Calculated properties

HSE06+D3 predicts that monoclinic DyK<sub>3</sub>As<sub>2</sub>S<sub>8</sub> (space group C2/c) (remark: 4f moments left out) has a magnetization M of 0.00 μ_B/atom. r2SCAN+U predicts that monoclinic chromium tantalate (CrTaO<sub>4</sub>) (space group C2/m) has a magnetization M of 0.00 μ_B/atom. DFT-r2SCAN gives monoclinic Al<sub>3</sub>YO<sub>6</sub> (space group C2/c) a magnetization M of 0.00 μ_B/atom. optB86b-vdW gives Bi3Se4Br (space group C2/m) a magnetization M of 0.00 μ_B/atom. DFT-PBEsol gives cubic Ni<sub>7</sub>Ge (space group Fm-3m) a magnetization M of 0.32 μ_B/atom. DFT-r2SCAN predicts that Sc2MgCu3 (space group P-3m1) has a magnetization M of 0.00 μ_B/atom. DFT-HSE06 gives tetragonal PaLi<sub>3</sub>O<sub>4</sub> (space group I4/mmm) a magnetization M of 0.00 μ_B/atom. DFT-r2SCAN gives tetragonal tungsten trioxide (WO<sub>3</sub>) (space group P4/nmm) a magnetization M of 0.00 μ_B/atom. r2SCAN+rVV10 gives monoclinic In<sub>3</sub>SbS<sub>6</sub> (space group P2<sub>1</sub>/m) a magnetization M of 0.00 μ_B/atom. DFT-r2SCAN predicts that Ba2Ag6As5 (space group I4/mmm) has a magnetization M of 0.00 μ_B/atom. r2SCAN+U predicts that K3MoF6 (space group Fm-3m) (remark: the magnetic order is undecided) has a magnetization M of 0.30 μ_B/atom. DFT-r2SCAN gives rhombohedral LaCa<sub>2</sub>N<sub>2</sub> (space group R-3m) a magnetization M of 0.00 μ_B/atom. DFT-r2SCAN gives rhombohedral InRu<sub>4</sub>Zr<sub>3</sub> (space group R-3m) a magnetization M of 0.00 μ_B/atom. DFT-r2SCAN gives cubic AuPd<sub>7</sub> (space group Fm-3m) a magnetization M of 0.28 μ_B/atom. DFT-r2SCAN predicts that rhombohedral manganese carbodiimide (MnCN<sub>2</sub>) (space group R-3m) has a magnetization M of 0.00 μ_B/atom. DFT-HSE06 predicts that orthorhombic TaZn<sub>2</sub>N<sub>3</sub> (space group Cmc2<sub>1</sub>) has a magnetization M of 0.00 μ_B/atom. r2SCAN0 predicts that tetragonal BaO2 (space group I4/mmm) has a magnetization M of 0.00 μ_B/atom. DFT-r2SCAN predicts that tetragonal VSiO<sub>4</sub> (space group I4<sub>1</sub>/amd) has a magnetization M of 0.00 μ_B/atom. DFT-r2SCAN predicts that trigonal USc<sub>2</sub>O<sub>6</sub> (space group P-31m) has a magnetization M of 0.00 μ_B/atom. DFT-r2SCAN gives tetragonal RuCaGe (space group P4/nmm) a magnetization M of 0.00 μ_B/atom. DFT-r2SCAN gives tetragonal TlCu<sub>2</sub>La<sub>2</sub> (space group P4/mbm) a magnetization M of 0.00 μ_B/atom. r2SCANh gives Cu2ZnSiSe4 (space group Pmn21) a magnetization M of 0.00 μ_B/atom. r2SCAN+rVV10 predicts that monoclinic MgY<sub>4</sub>S<sub>7</sub> (space group Cm) has a magnetization M of 0.00 μ_B/atom. DFT-r2SCAN predicts that cubic Mg<sub>3</sub>CaO<sub>4</sub> (space group Pm-3m) has a magnetization M of 0.00 μ_B/atom. DFT-r2SCAN gives BaAu2Cd3 (space group C2/m) a magnetization M of 0.00 μ_B/atom. DFT-r2SCAN gives orthorhombic GaLa<sub>3</sub>Ge<sub>3</sub> (space group Imm2) a magnetization M of 0.13 μ_B/atom. r2SCANh gives KGaTe2 (space group I-42d) a magnetization M of 0.00 μ_B/atom. r2SCAN+rVV10 predicts that triclinic V<sub>8</sub>MgO<sub>20</sub> (space group P-1) has a magnetization M of 0.00 μ_B/atom. DFT-r2SCAN gives monoclinic IrNiTh<sub>2</sub> (space group P2<sub>1</sub>/m) a magnetization M of 0.00 μ_B/atom. r2SCAN+rVV10 gives Ca3In4Sn (space group I4/mcm) a magnetization M of 0.00 μ_B/atom. DFT-HSE06 gives monoclinic Zn<sub>7</sub>MgO<sub>8</sub> (space group Cm) a magnetization M of 0.00 μ_B/atom. DFT-r2SCAN gives Pr3O4I (space group Cmcm) (remark: 4f moments left out) a magnetization M of 0.00 μ_B/atom.